Simulation summary

## surface reaction cyclo[CH(SiH)CHCHCHCH]* → cyclo[CH(Si)CHCHCHCH]* + H* on a δ-Ni2Si(100) surface terminated by Ni (axes chosen so that b < a < c)
RPBE//rev-vdW-DF2 results
remark: not checked against measurements
reaction energy E_rxn, non-interacting separate adsorbates: -0.19 eV

## aqueous-phase scission of the silicon–nitrogen bond in Si(NH2)3-N(CH3)SiH3 (a molecular model for SiCN) by HF, 1 M etchant, 3 more waters treated explicitly, associative channel
PBE0-D3(BJ)/SMD//B3LYP-D4 results
remark: this method missed its lab check
ΔG of the reactant complex vs. separated reactants (25 °C): -9.6 kJ mol⁻¹
first transition-state free energy referenced to the reactants at infinite separation (silicon–fluorine bond formation, 25 °C): 17.0 kJ mol⁻¹
Gibbs free energy at 25 °C of adduct intermediate Int1 referenced to the infinitely separated reactants: -37.1 kJ mol⁻¹
relative Gibbs energy of the adduct INT2 (25 °C, separated reactants as zero): 3.1 kJ mol⁻¹
ΔG(TS3, H transfer) vs. separated reactants at 25 °C: 6.2 kJ mol⁻¹
free energy of adduct intermediate IM3 with respect to the isolated reactants at 25 °C: -10.5 kJ mol⁻¹

## aqueous oxidation of the Si-Si bond of SiH(OH)-SiH2 in the ring SiH(OH)(SiH2)3 (a cluster model of amorphous silicon) by peracetic acid, 3 more waters included explicitly, 1 mol dm⁻³ etchant, oxidation proceeds stepwise
ωB97M-V/C-PCM//B3LYP-D4 results
remark: this method missed its lab check
ΔG of the reactant complex vs. separated reactants (25 °C): 21.8 kJ mol⁻¹
Gibbs free energy of the intermediate (adduct) relative to the separated reactants at 25 °C: 68.7 kJ mol⁻¹
G(TS2) − G(separated reactants) at 25 °C (TS2: Si–O formation, Si–Si and O–O cleavage): 78.0 kJ mol⁻¹
relative Gibbs energy of the post-reaction complex (25 °C, separated reactants as zero): -536.2 kJ mol⁻¹

## CCHCHCHCHCC* + O* → CCHCHCCHCC* + OH* on Ru(10-15)
RPBE//rev-vdW-DF2 results
remark: the barrier may be far too high, as the path may not begin at the reactant's lowest pose
reaction barrier referenced to the separately adsorbed reactants: 2.00 eV

## AlN, O_{N}-Va_{Al} pair, charge -1, spin 1/2, about C1 symmetry, nucleus: N with 4 Al at 1.89 to 1.90 Å, 2.9 Å from the atom with the most spin
HSE06 results
¹⁴N isotropic hyperfine coupling constant: 3.63 MHz
dipolar hyperfine coupling T of ¹⁴N (A∥ = A_iso + 2T): 2.37 MHz
¹⁴N NQCC: -0.06 MHz
spin-up minus spin-down electron count in the atom's Voronoi cell: 0.039 electrons
s-projected spin magnetization within the atom's PAW sphere: 0.002 electrons
p-projected spin magnetization within the atom's PAW sphere: 0.030 electrons

## gas-phase dissociation NEt3⁺ → CH3CHN(CH2CH3)2 + H⁺, parent molecule: triethylamine
ωB97M-V//ωB97X-D3(BJ) results
remark: not checked against measurements
energy change on dissociation at 0 K: 9.89 eV

## Al3Ti (I4/mmm), (101) surface, outer planes as cut: Al/Al/Al/Ti at depths of 0.0/0.9/1.8/2.6 Å, axes: 3.8 × 3.8 × 8.6 Å
r2SCAN+rVV10//rev-vdW-DF2 results
remark: not checked against measurements
specific surface energy (at mid-range chemical potentials): 2.02 J/m2

## SiB3 (Imma)
optB88-vdW//rev-vdW-DF2 results
remark: not checked against measurements
formation enthalpy at 298 K including harmonic vibrational contributions: -0.044 eV/atom

## amorphous In2O3
HSE06 results
remark: a learned potential made the glass; not checked against measurements
average conduction-band electron effective mass: 0.213 m_0

## cubic Y2O3, N_{i} defect
DD-RSH-CAM results
remark: a lower state may be missing; a charge may not be stable; this method missed its lab check on levels
zero-phonon transition energy for electron capture by the q = +1 defect: 3.92 eV
E_rel (e⁻ capture at q = +1): 1.62 eV
mean energy of the phonons coupled to electron capture by a center of charge +1: 99 meV
lower-bound Huang-Rhys factor for capture of an electron by the defect with charge +1: 16.4
classical electron capture barrier ΔEb (initial charge +1): 0.82 eV
peak emission energy Eem for electron capture at charge +1 (if radiative): 2.30 eV

## bare α-Al2O3(0001), surface Al atom (bonded to 3 O, and to N of the adsorbate; 0.2 Å above the adsorbate-free surface's top heavy atom) beside intact adsorbed N2, coverage 0.73 per nm²
PBEsol ΔSCF on r2SCAN+rVV10 geometries results
remark: its calibration, in a metal, may not carry over
Al 2p3/2 binding energy (referenced to the vacuum level of the adsorbate-free surface, calibrated to one measured line): 78.86 eV

## free-standing Janus MoSSe ML (2H) containing O at one S site
dielectric-dependent range-separated hybrid r2SCAN results
remark: depends on the cell's size; a charge is only barely stable; such values missed their lab check
(0/+1) defect level above the top of the valence band: 0.07 eV
(0/+1) defect level below the bottom of the conduction band: 2.53 eV
defect level ε(+1/0) with respect to the vacuum level: -6.27 eV

## clean Al0.25Ga0.75N(10-10) surface, reaction NH3(g) → NH2* + H* (dissociative adsorption; NH2 goes to the Ga atom and H to the N atom) at two bonded surface atoms (bare Ga and bare N), in-plane supercell area 1.29 nm²
ωB97M-V//r2SCAN+rVV10 results
remark: not checked against measurements; one random arrangement of the alloy; the adsorbed state is at another site
E_ads before reaction (negative = bound): -1.94 eV

## Si in place of Hf paired with a vacancy of O at the 180° domain wall on (010) in polar orthorhombic (Pca21) HfO2, with the tetragonal pattern reversed and the polar layers in register, which is locally Pbca, charge 0, defect at (0, 0, 0) and (0.25, -0.25, 0.25) of the non-polar parent's cell, 3-fold O site, one defect per 53 Å² of wall, wall moving with oxygen crossing the cation plane
r2SCAN+rVV10 results
remark: not checked against measurements
Eb (wall step through the defect, easier direction): 0.417 eV
harder-direction activation barrier for a domain-wall step across the defect: 0.912 eV
overall energy barrier for the domain wall to pass the defect, easier direction: 1.618 eV
overall barrier to wall passage through the defect, higher-barrier direction: 1.618 eV
domain-wall motion barrier without the defect, for the same wall area: 0.826 eV

## L12 Zr3Al
RPBE + Boltzmann transport with electron-phonon scattering results
remark: the same calculation in r2SCAN missed its lab check on Hall coefficients for a constant mean free path; the functionals disagree on the Hall coefficient's sign
ordinary RH at 295 K (low-field limit, negative if electron-like): 0.946 ×10⁻¹⁰ m³/C
lattice-scattering-limited Hall mobility at 295 K: 2.7 cm²/(V s)

## the reaction CCHCHCHCHC* + O* → CCHCHCCHC* + OH* on Rh(111)
rev-vdW-DF2 results
remark: this method missed its lab check
reaction barrier referenced to the separately adsorbed reactants: 1.36 eV

## single Rh adatom on bare W-terminated WC(0001)
RPBE results
remark: the same calculation in r2SCAN+rVV10 missed its lab check on barriers
Ea for hopping along the fast-diffusion direction: 0.639 eV

## Ge(100)-(2×1):H,OH (one of each per dimer, OH at the same end of every dimer in a row), band of the umbrella of CH3 bonded to N (3 modes per cell) at the reacting site after the step O-H* + Hf(NEtMe)4 → O-Hf(NEtMe)3* + HNEtMe, 1.3 nm² per periodic cell
r2SCAN+rVV10 results
remark: not checked against measurements; this method's intensities are noisy on Si and Ge, and weak ones by twofold or more; the product may have lower forms
infrared band strength per cell for out-of-plane polarisation: 0.1 km/mol

## the gas-phase ion-pair formation e⁻ + HfS → Hf⁺ + S⁻ + e⁻
ωB97M-V//ωB97X-D3(BJ) results
remark: not checked against measurements; includes a large, rough spin-orbit shift; spin-contaminated; an atom's spin-orbit lowering may be too small
0 K thermochemical threshold energy: 10.20 eV

## vitreous ZrSiO4, reaction Zr-O + H2O → Zr-OH + H-O of one molecule with one Zr-O bond, at one 2.02 Å bond selected for low product energy, attacked Zr coordinated by 6 O, leaving O by 3 Zr, Zr–O–Zr angles of 92° and 159° to the breaking bond
r2SCAN on r2SCAN+rVV10 geometries results
remark: barely checked against measurements; a learned potential made the glass; other bonds change too; probably about 0.2 eV too low, to judge by coupled cluster on molecules; the search is unsure in glasses with a metal; the attacked bond doesn't fully break; a higher saddle may lie on the way
energy of the activated complex relative to the free gas and the bare glass: 0.93 eV

## the gas-phase dissociative ionization e⁻ + CoOF → CoF⁺ + O + 2 e⁻
CCSD(T)//ωB97X-D3(BJ) results
remark: not checked against measurements; a large triples correction
0 K thermochemical threshold energy: 13.30 eV

## the reaction Al(CH3CH(CH2)CH3)(Cp)* → Al(Cp)* + CH3CH(CH2)CH3* on Al-terminated RuAl(100)
rev-vdW-DF2 results
remark: the saddle has no imaginary mode on a rigid slab
Al-C separation at the saddle point for the dissociating bond: 2.91 Å
net adsorbate charge at the transition state from Bader analysis: 0.00 e
zero-point energy contribution to the forward activation barrier: 0.04 eV

## amorphous-phase InGaZnO4, O atom (bonded to 1 In, 1 Ga and 1 Zn; to 1 In, 1 Ga and 2 Zn without the defect; 2.60 Å from the defect) at an O vacancy holding two H (charge +2; as one H on metal and a hydroxyl; the missing O was bonded to 1 In, 1 Ga and 1 Zn; nearest metals Zn at 1.9 Å, Ga at 2.0 Å, In at 2.5 Å, Ga at 2.7 Å and Ga at 3.1 Å)
r2SCAN results
remark: not checked against measurements; a learned potential made the glass; without the cell's charged background, about 0.2 eV higher per unit of positive charge; with the core hole its sign may differ
O 1s binding energy shift in the initial-state approximation, relative to the O mean in the pristine film: 0.44 eV
initial-state O 1s core-level binding energy shift relative to the same atom in the defect-free structure: -0.30 eV

## amorphous SiO2 with 4.1 OH/nm², reaction O-H* + Hf(MeCp)2Me2 → O-Hf(MeCp)2Me* + CH4 (Hf(MeCp)2Me2 = dimethylbis(methylcyclopentadienyl)hafnium) at a full inhibitor layer of (dimethylamino)trimethylsilane (bound by SiMe3(NMe2) + H* → SiC3H9* + C2H7N; 2.8 per nm²), 1.45 nm² surface unit cell, gas-phase pressure of 10 Pa
transition-state theory on optB88-vdW//r2SCAN+rVV10 results
remark: not checked against measurements; from a constrained structure, not a true saddle; one patch of a glass that a learned potential made; the slab has a lower form; with estimated vibrations
Arrhenius parameter Ea for the rate constant from the adsorbed state at 250 °C: 2.31 eV
common logarithm of the forward reaction rate coefficient (per second, from the adsorbed state) at 250 °C: -10.1
log10 of the probability of reaction per gas-surface collision at 250 °C: -21.0

## bare W(110) slab, reaction AlMe3 → AlMe2* + Me* (AlMe3 = trimethylaluminium) at a full inhibitor layer of (dimethylamino)trimethylsilane (bound by SiMe3(NMe2) → SiC5H14N* + ½ H2; 2.0 per nm²), 1.48 nm² surface unit cell, gas-phase pressure of 10 Pa
transition-state theory on optB88-vdW//r2SCAN+rVV10 results
remark: not checked against measurements; the product can fall back, so it assumes a further step that takes 1 s; with estimated vibrations
log10 of the net rate per site in s⁻¹ at 150 °C, for this reaction in the absence of competing ones: 0.5
log10 of the net rate per site in s⁻¹ at 250 °C, for this reaction in the absence of competing ones: -2.5
log10 of the net rate per site in s⁻¹ at 350 °C, for this reaction in the absence of competing ones: -4.5

## 5-layer stack of MoS2 in AbA BcB CbC BcB CbC stacking, sites labeled bottom to top, uppercase for anions and lowercase for cations
HSE06 on r2SCAN+rVV10 geometries results
remark: not checked against measurements
ΔV (electrostatic potential averaged over atomic sites, layer 2 − layer 1, counted from the bottom): -44.0 mV
ΔV (electrostatic potential averaged over atomic sites, layer 3 − layer 2, counted from the bottom): -0.9 mV
ΔV (electrostatic potential averaged over atomic sites, layer 4 − layer 3, counted from the bottom): -0.2 mV
ΔV (electrostatic potential averaged over atomic sites, layer 5 − layer 4, counted from the bottom): -6.5 mV

## amorphous In-Zn mixed oxide with a molar In-to-Zn ratio of 1:1, O atom (bonded to 4 In; 3.93 Å from the defect) at an O vacancy (charge +2; the missing O was bonded to 2 In and 2 Zn; nearest metals Zn at 2.3 Å, In at 2.5 Å, In at 2.7 Å, Zn at 3.1 Å and Zn at 3.2 Å)
LAK on r2SCAN geometries results
remark: such values missed their lab check; a learned potential made the glass
C_Q (e²qQ/h) of ¹⁷O: 1.36 MHz

## Si(100)(2×1)-Cl, one Cl atop each dimer atom, etch step (*Ge)SiCl3 + Cl(g) → *Ge• + SiCl4(g) (Cl• breaking the last Si-Ge back bond, from the Si side; once the site has reacted with 2 Cl2; Ge in place of three of the site's Si neighbours), 1.18 nm² slab cell
transition-state theory on RPBE//r2SCAN+rVV10 results
remark: r2SCAN+rVV10 missed its lab check on barriers; a lower path may exist; includes the strain of a crowded layer; semilocal DFT tends to lower or remove radicals' barriers; without the halogen atom's spin-orbit coupling
log10 of the rate per vacant site in s⁻¹ for barrier crossing from the gas phase, 1 Torr and 25 °C: -0.3
log10 of the rate per vacant site in s⁻¹ for barrier crossing from the gas phase, 1 Torr and 250 °C: 1.9
log10 of the rate per vacant site in s⁻¹ for barrier crossing from the gas phase, 1 Torr and 600 °C: 3.1

## stack of Al2SiO5 on GaN(0001), interface 1: Al2SiO5/GaN(0001), Ga-face GaN
HISS results
remark: one small model of the interface; the same calculation in HSE06 missed its lab check
ΔEV = EV(GaN) − EV(a-Al2SiO5): 1.03 eV
CBO, CBM of a-Al2SiO5 minus CBM of GaN: 1.68 eV

## hydroxylated m-HfO2(-111) with 2.3 terminal and 2.3 bridging OH plus 2.3 H2O per nm², etch step *Hf + *OH + HF(g) + NH3(g) → *Hf-F + H2O(g) + NH3(g) (HF turning OH into H2O, with NH3 as the proton's relay), 1.31 nm² slab cell
ωB97M-V//r2SCAN+rVV10 results
remark: not checked against measurements; a higher saddle may lie on the way; the saddle covers only a later part of the step
activation barrier from the start of the path: 0.10 eV
apparent activation barrier relative to the separated reactants: -1.91 eV

## LaAl4 (I4/mmm), r2SCAN-relaxed structure
r2SCAN results
ballistic-limit conductance per cross-sectional area, current crossing the (001) plane: 0.639 ×10¹⁵ S/m²
ballistic-limit conductance per cross-sectional area, current crossing the (100) plane: 0.523 ×10¹⁵ S/m²
ballistic-limit conductance per cross-sectional area, current crossing the (110) plane: 0.530 ×10¹⁵ S/m²
ballistic-limit conductance per cross-sectional area, current crossing the (101) plane: 0.533 ×10¹⁵ S/m²
ballistic-limit conductance per cross-sectional area, current crossing the (111) plane: 0.534 ×10¹⁵ S/m²

## Mo(CH3NCH2)(N(CH3)2)3 adsorbed on Mo(110) precovered with 9.1 C per nm², 1.75 nm² cell
r2SCAN+rVV10//rev-vdW-DF2 results
remark: the same calculation in rev-vdW-DF2 missed its lab check on clean surfaces; the surface itself rearranges; the layer has a lower arrangement that the search missed; may include a further rebuilding of the surface
energy of formation from Mo(s), CH4(g), NH3(g) and H2(g): 6.06 eV
ΔΔE_ads vs. clean surface (positive = weaker binding): 0.71 eV